Computed values

Co2Ga2Y (No. 139) by LDA (remark: doubtful: it includes the strain energy of another functional's geometry) => formation energy from the elements -0.50 eV per atom
Ag3CoCu2 (No. 12) by OFR2 (remark: doubtful: it includes the strain energy of another functional's geometry) => formation energy from the elements 0.22 eV per atom